Computed values

Compound, Space group, Method, Result
WTe₂, "P6̄m2, hexagonal", r2SCAN+rVV10, mean Bader charge (W) 0.73 e; mean Bader charge (Te) -0.36 e
tetragonal YOF, "P4/nmm, tetragonal", r²SCAN, mean Bader charge (Y) 2.28 e; mean Bader charge (O) -1.42 e; mean Bader charge (F) -0.86 e
AlAg₂Ba₆, "Fmmm, orthorhombic", r2SCAN+rVV10, mean Bader charge (Ba) 0.77 e; mean Bader charge (Ag) -1.48 e; mean Bader charge (Al) -1.67 e
BaMgZn2Ga2, P-3m1, r²SCAN, mean Bader charge (Ba) 1.17 e; mean Bader charge (Mg) 1.57 e; mean Bader charge (Zn) -0.58 e; mean Bader charge (Ga) -0.79 e